DFT results

bare Ru(0001) surface, band of the bend of CH bonded to two C and Co (mixed with the C-C stretch of CH bonded to two C and Co; the 3rd highest in wavenumber of 6 such; 2 modes per cell) at the reacting site after the step CoCp(CO)2 → Co(C5H5)(CO)* + CO*, supercell cross-section 1.0 nm² by r2SCAN+rVV10 (remark: such values missed their lab check in r2SCAN+rVV10; the product may have lower forms) => intensity-weighted harmonic frequency ΣI_iω_i/ΣI_i 1067 cm⁻¹
zirconium(III) nitride (space group Fm-3m, #225), uniaxial deformation normal to the (110) planes, Poisson effect suppressed by RPBE (remark: past the first instability in r2SCAN) => tensile Cauchy stress σ at a strain of 18% 40.2 GPa, tensile Cauchy stress σ at a strain of 21% 42.2 GPa, tensile Cauchy stress σ at a strain of 24% 43.2 GPa, tensile Cauchy stress σ at a strain of 27% 43.4 GPa, tensile Cauchy stress σ at a strain of 30% 43.2 GPa, tensile Cauchy stress σ at a strain of 33% 42.7 GPa
A-lanthanum sesquioxide, lanthanum-site cobalt (Co_La), net magnetization 5 μB (q = +1), 4 μB (q = 0) by HSE06 (remark: such barriers missed their lab check, and real ones can be far lower) => Marcus-theory energy barrier to electron capture, initial charge +1 2.27 eV
reaction Ru(dmbd)(CO)3* → Ru(CO)3* + dmbd* on Al-terminated RuAl(100) precovered with 1.2 dmbd per nm², 1.61 nm² cell, dmbd: 2,3-dimethylbutadiene by harmonic transition-state theory on RPBE//rev-vdW-DF2 (remark: any barrier to entering the layer is left out; may be too fast, as any rise to the separated fragments isn't counted) => log10 of the reactive sticking coefficient at 300 °C, neglecting site blocking by the layer -12.6
Ti on Ta's site in amorphous Ni50Ta50, mean over sites by RPBE on r2SCAN geometries (remark: the same calculation in r2SCAN missed its lab check; a learned potential made the glass; only 2 sites gave a value; sites were chosen for an easy hop of the host's atom) => vacancy-mechanism activation energy referenced to Ta self-diffusion, ΔEm − Eb with Eb positive for attraction -0.19 eV
4H-carborundum, nitrogen–vacancy complex (N_C–V_C), first defect on the hexagonal (h) and second on the cubic (k) C site, net magnetic moment 1 μB when the charge is 0 and 0 μB when it is -1 by DD-r2SCAN => (-1/0) charge transition level above the VBM 2.26 eV, (-1/0) charge transition level below the CBM 1.24 eV
otherwise H-covered InN(000-1), reaction C2H5* + H* → C2H6(g) (recombinative desorption) at two neighbouring top atoms (N-C2H5 and N-H), H on three top atoms in four, 1.30 nm² cell by rev-vdW-DF2//r2SCAN+rVV10 (remark: r2SCAN+rVV10 missed its lab check on barriers; a spin crossing wasn't calculated; its electronic state is in doubt) => activation energy barrier (Ea) 3.81 eV, reverse barrier height with respect to the products in their adsorbed state 0.17 eV
In-Ga-O in the amorphous phase (In:Ga at. ratio 1:2), Ga atom (neighbours O at 1.83, 1.87, 1.89 and 2.24 Å; H at 1.72 Å; nearest metal Ga at 2.85 Å; 1.72 Å from the defect) at an O vacancy holding one H (charge -1; as H on metal; the missing O was bonded to 1 In and 3 Ga; nearest metals Ga at 1.7 Å, Ga at 1.9 Å, Ga at 2.2 Å, In at 2.5 Å and Ga at 3.4 Å) by r²SCAN (remark: such values missed their lab check; a learned potential made the glass; it may ionize in a larger cell; metals trap two of the electrons, and in HSE06 such forms are almost never as stable as charge +1) => gallium-71 quadrupolar coupling C_Q -29.0 MHz, asymmetry parameter of the nuclear quadrupole interaction 0.36
outward diffusion of S at the Si-terminated NiSi2(111) surface, 2.0 S atoms/nm², from its most stable site up to 2.58 Å deep to that on the surface by r2SCAN+rVV10 on rescaled rev-vdW-DF2 geometries (remark: not checked against measurements; a host atom moved far off its site; metastable, as a structure with a displaced host atom lies lower; the saddle leads to a state with a displaced host atom) => overall activation barrier Ea (not ZPE-corrected) 0.12 eV
amorphous In-Ga-Zn oxide (In:Ga:Zn = 4:2:3), O atom (bonded to 2 Ga and 2 Zn; to 1 In, 2 Ga and 1 Zn without the defect; 3.34 Å from the defect) at an O vacancy with one H 2.7 Å away (charge -1; as H on metal; the missing O was bonded to 1 In, 1 Ga and 1 Zn; the metals nearest to the vacant site are Zn at 1.8 Å, In at 1.8 Å, In at 2.8 Å, In at 2.9 Å and Ga at 3.1 Å) by r²SCAN (remark: not checked against measurements; a learned potential made the glass; metals trap two of the electrons, and in HSE06 such forms are almost never as stable as charge +1; without the cell's charged background, about 0.2 eV higher per unit of positive charge; with the core hole its sign may differ) => initial-state oxygen 1s core-electron binding energy minus its mean value in the film without defects -0.47 eV, defect-induced initial-state shift in the O 1s binding energy of the same atom -0.55 eV
the reaction Mo(acac)2* + O* → Mo(acac)* + CH3C(O)2CHC(CH3)O* on Mo(111), acac: acetylacetonate by rev-vdW-DF2 => r(Mo···C) of the scissile bond in the transition structure 3.27 Å, carbon-oxygen distance in the activated complex (bond being formed) 1.98 Å, magnitude of the imaginary frequency at the transition state in the rigid-slab approximation 145 cm⁻¹, net adsorbate charge at the transition state from Bader analysis -3.03 e, zero-point energy correction to the forward activation energy 0.02 eV
quartz-type germanium(IV) oxide, diffusion of interstitial platinum, path: the lowest for long-range travel along one line, charge +2 by r²SCAN (remark: a rival form or path lies close; not checked against measurements) => migration barrier at a hydrostatic volumetric strain of -1.5% 1.079 eV, migration barrier at a hydrostatic volumetric strain of +1.5% 0.999 eV, Em at -2% biaxial (001) in-plane strain 1.137 eV, Em at +2% biaxial (001) in-plane strain 0.941 eV, activation energy for migration in the most favorable orientation, uniaxially stressed along [100] to -1% strain 1.081 eV, activation energy for migration in the most favorable orientation, uniaxially stressed along [100] to +1% strain 1.033 eV
α-cristobalite SiO2(101) at a single-silanol coverage of 4.9 groups/nm², etch step (*O)SnF3 + H2O(g) → *OH + SnF3(OH)(g) (H2O breaking the last Sn-O back bond; once the site has reacted with 2 HF; Sn in place of the reacting Si atom; the site also has a dative bond to *OH), supercell cross-section 1.63 nm² by transition-state theory on rev-vdW-DF2//r2SCAN+rVV10 (remark: r2SCAN+rVV10 missed its lab check on barriers; a higher saddle may lie on the way; other bonds change too; the products lie above the transition state; the saddle may be that of another motion) => log10 of the reaction rate per free site in s⁻¹ from the gas phase at 1 Torr and 250 °C 3.2, log10 of the reaction rate per free site in s⁻¹ from the gas phase at 1 Torr and 600 °C 2.9, log10 of the forward rate constant (s⁻¹) at 25 °C, starting from the adsorbed reactant 0.0, log10 of the forward rate constant (s⁻¹) at 250 °C, starting from the adsorbed reactant 6.1, log10 of the forward rate constant (s⁻¹) at 600 °C, starting from the adsorbed reactant 9.4
amorphous multicomponent oxide with In, Ga and Zn cations in a mole ratio of 3:2:1, Ga atom (bonded to 4 O; 3.58 Å from the defect) at interstitial H (charge -1; as H on metal; nearest metals In at 1.8 Å, In at 1.9 Å, Ga at 2.9 Å, Ga at 3.0 Å and Ga at 3.1 Å) by HSE06 on r2SCAN geometries (remark: such values missed their lab check; a learned potential made the glass; usually not the lowest form at this charge; includes a lasting rearrangement of the glass; the sign means little, as η is near 1) => gallium-71 quadrupolar coupling C_Q -21.3 MHz
Si(001)-(2×1):H surface (termination intact outside the sites involved), band of the bend of GeH bonded to Ge and two Si (2 modes per cell) at the reacting site before the step Br* + H* → HBr(g) (at the two atoms of one dimer (Ge-Br and Ge-H)), supercell cross-section 2.4 nm² by rev-vdW-DF2 => intensity-weighted harmonic frequency ΣI_iω_i/ΣI_i 532 cm⁻¹
In-Zn-O in the amorphous phase (In:Zn at. ratio 1:5), Zn atom (bonded to 4 O; 3.31 Å from the defect) at an O vacancy holding one H (charge -1; as H on metal; the missing O was bonded to 1 In and 3 Zn; nearest metals Zn at 1.9 Å, Zn at 2.0 Å, Zn at 2.1 Å, In at 2.6 Å and Zn at 3.1 Å) by LAK on r2SCAN geometries (remark: such values missed their lab check; a learned potential made the glass; metals trap two of the electrons, and in HSE06 such forms are almost never as stable as charge +1) => nuclear quadrupole coupling constant C_Q of ⁶⁷Zn 9.1 MHz
fluorinated monoclinic HfO2(001) (7.6 bridging F per nm²) after a further 0.9 replacements per nm² of O by 2 F, recoil ejection of HfF from the surface, Hf at z_top − 2.23 Å (z_top = highest atom), HfF kicked as one unit along the outward normal with its shared ligands, bonded to the surface via 5 Hf-O, 1 Hf-F and 1 F-Hf, A = 1.06 nm², T = 0 K, 27.05 eV recoil, single trajectory, fragment = kicked atoms + ligands that went with them − any that came off by r2SCAN molecular dynamics => maximum restoring force on the departing fragment 8.08 eV/Å, rise of the departing fragment at the peak restoring force 0.60 Å
interstitial hydrogen near the interface between amorphous Al2O3 and monolayer WSe2, 0.4 Å from interface 2 on the monolayer WSe2 side, q = +1: bonded to 1 O, q = -1: bonded to 1 Al by TASK (remark: one site in one model; a metastable level in HSE06; its depth differs with its charge; the same calculation in HSE06 missed its lab check) => Et − EV (0/-1, ML WSe2) 0.34 eV
tetragonal perovskite barium metatitanate, barium-site gold (Au_Ba) by r²SCAN (remark: the perfect host is probably unstable at 0 K; this charge state isn't settled) => closest gold–oxygen distance, charge state +3 2.00 Å, Au off-site displacement, q = +3 1.39 Å
cleavage of the Ga–O bond in the Ga(OH)2(H2O)–OIn(OH)2(H2O) cluster (a model of In, Ga, Zn or Sn oxide, e.g. IGZO or ITO) by aqueous H3PO4, with 3 extra explicit water molecules and 1 M etchant, route where the new group first attaches to the metal by ωB97M-V/SMD//B3LYP-D4 (remark: this method missed its lab check; includes the metal's uptake of water; the metal may hold too few waters; forms with a further bridge, which can be much lower, were left out) => complexation free energy at 25 °C (reactant complex minus separated reactants) -81.6 kJ mol⁻¹, ΔG‡(TS1) vs. separated reactants (Ga–O formation + H transfer, 25 °C) -70.0 kJ mol⁻¹, free energy at 25 °C of the intermediate with the bond unbroken and a new non-aqua ligand on the metal centre, relative to the isolated reactants -96.3 kJ mol⁻¹, Gibbs free energy of TS2 (Ga–O bond cleavage) relative to the separated reactants at 25 °C -50.0 kJ mol⁻¹, ΔGPC relative to isolated reactants (T = 25 °C) -80.0 kJ mol⁻¹
inward nitrogen diffusion at Al3Ta(110) (Al-terminated), most weakly bound atom of a 4.3 atoms/nm² N adlayer (3 per cell), the rest remaining adsorbed, from its most stable subsurface site within 2.15 Å of the surface to its most stable site at a depth of 2.15–5 Å by BEEF-vdW on rescaled rev-vdW-DF2 geometries (remark: not checked against measurements) => overall activation barrier Ea (not ZPE-corrected) 1.65 eV
In-Ga-O in the amorphous phase (In:Ga at. ratio 1:5), O atom (bonded to 1 In and 2 Ga; 3.20 Å from the defect) at an O vacancy holding one H (charge +1; as H on metal; the missing O was bonded to 1 In and 2 Ga; nearest metals Ga at 1.6 Å, Ga at 2.0 Å, In at 2.5 Å, Ga at 3.3 Å and Ga at 3.6 Å) by LAK on r2SCAN geometries (remark: such values missed their lab check; a learned potential made the glass) => ¹⁷O quadrupole coupling constant (C_Q) 4.00 MHz
amorphous multicomponent oxide with In, Ga and Zn cations in a mole ratio of 3:1:2, O atom (bonded to 1 In, 1 Ga and 1 Zn; to 1 In, 1 Ga and 2 Zn without the defect; 2.85 Å from the defect) at an O vacancy holding one H (charge -1; as H on metal; the missing O was bonded to 1 In and 2 Zn; nearest metals Zn at 1.8 Å, Zn at 2.0 Å, In at 2.1 Å, In at 3.3 Å and Ga at 3.4 Å) by LAK on r2SCAN geometries (remark: such values missed their lab check; a learned potential made the glass; it may ionize in a larger cell; metals trap two of the electrons, and in HSE06 such forms are almost never as stable as charge +1) => ¹⁷O quadrupole coupling constant (C_Q) 3.90 MHz
crystalline BP (F-43m) containing 3.12 O_P impurities per hundred P sites (1.3×10²¹ cm⁻³), periodic dopant array, charge state q = 0, cell fixed to the undoped r2SCAN lattice, local symmetry 3m, no SOC by LAK on r2SCAN geometries (remark: not checked against measurements) => supercell magnetic moment per dopant atom 1 Bohr magnetons, magnetic moment of the oxygen atom 0.04 Bohr magnetons, magnetic moment on the atoms neighboring O 0.34 Bohr magnetons
hydroxylated (0001) surface of α-Al2O3 at a bridging OH coverage of 15.3 nm⁻², band of the bend of OH bonded to three Al (the lower in wavenumber of 2 such; one mode per cell) at the reacting site after the step O-SiMe3* + AlMe3 → O-AlMe2* + SiMe4 (earlier: SiMe3(NMe2) binds at O-H and loses NMe2 as HNMe2), supercell cross-section 1.4 nm² by rev-vdW-DF2 (remark: such values missed their lab check in r2SCAN+rVV10; the product may have lower forms; less sure, as it couples to atoms that were held) => harmonic frequency 807 cm⁻¹
bixbyite diindium trioxide (space group Ia-3, #206), oxygen-site nitrogen (N_O), charge +2, spin 1/2, about C1 symmetry, nucleus: O with 4 In at 2.16 to 2.23 Å, 2.71 Å from the atom with the most spin by r2SCAN on HSE06 geometries (remark: in a test radical the isotropic part was over 25% off the all-electron value) => ¹⁷O isotropic hyperfine coupling constant -16.7 MHz, uniaxial hyperfine constant b of the oxygen-17 nucleus (A∥ = a + 2b) -8.80 MHz
hafnium zirconate (space group Pc, #7), scandium–silicon complex (Sc_Hf–Si_Hf), polar orthorhombic phase, Hf and Zr in alternate (001) planes, charge 0, spin 1/2, about C1 symmetry, nucleus: Sc with 7 O at 2.04 to 2.80 Å, part of the defect, 2.8 Å from the atom with the most spin by HSE06 (remark: transition-metal guests' couplings missed their lab check; a lower, rearranged state exists) => A(⁴⁵Sc) principal value of smallest magnitude -1.58 MHz, ⁴⁵Sc A-tensor principal component of intermediate magnitude -3.67 MHz, largest-magnitude principal value of the ⁴⁵Sc hyperfine tensor -3.72 MHz, core-polarization contribution to the ⁴⁵Sc isotropic hyperfine coupling constant 0.19 MHz
H-covered Ge(001)-2×1, with its top layer of Si, gain peak (mostly the Si-H stretch of SiH bonded to two Ge) in the infrared difference spectrum (after less before, reacting groups only, field normal to the surface, 20 cm-1 line width) of the step H* + H* → H2(g) (with both atoms from the first of two neighbouring top atoms that aren't dimerised (SiH-H and SiH-H); each site atom also has an outer H), supercell cross-section 2.6 nm² by r2SCAN+rVV10 (remark: not checked against measurements; the product may have lower forms) => gain in integrated IR intensity per cell, taken as that of one line of matching height 12 km/mol
reactant complex for gas-phase oxidative addition of SiHCl3 to RhCl(CO) to give RhH(SiCl3)Cl(CO), spin multiplicity 3 by ωB97M-V//ωB97X-D3(BJ) (remark: not checked against measurements) => relative enthalpy at 298 K (vs. separated reactants) -43.2 kJ mol⁻¹
bare Ir(111), N atom (bonded to 2 C and W, and to Ir of the surface; one of 2 alike) of intact adsorbed W(NtBu)2(NMe2)2, coverage 0.63 per nm² by PBEsol ΔSCF on r2SCAN+rVV10 geometries (remark: its lab check passed, but had no case like this) => N 1s binding energy (referenced to the Fermi level, calibrated to one measured line) 398.54 eV
cubic yttrium sesquioxide, aluminum–hafnium complex (Al_Y–Hf_Y), charge 0, spin 1/2, on the Y site with 6 O at a mean 2.28 Å and the Y site with 6 O at a mean 2.28 Å, about C1 symmetry, nucleus: O with 4 Y at 2.23 to 2.31 Å, 4.09 Å from the atom with the most spin by r2SCAN on HSE06 geometries (remark: the sign means little, as η is near 1) => e²qQ/h for ¹⁷O -0.95 MHz
rock-salt MgO:Sc with 2 Sc_Mg and 1 Mg vacancy in 16 formula units, lowest arrangement found, stress-free, space group Fmm2, pseudocubic axes a ≤ b ≤ c by PBEsol (remark: the same calculation in r2SCAN+rVV10 missed its lab check) => soft phonon frequency for polarization along a 330 cm⁻¹, b-axis soft-mode frequency 330 cm⁻¹, frequency of the soft mode polarized along c 321 cm⁻¹, Δε_soft/ε_ion along a 0.11, fraction of the b-axis ionic permittivity due to the soft mode 0.11, soft-mode share of the c-axis lattice permittivity 0.13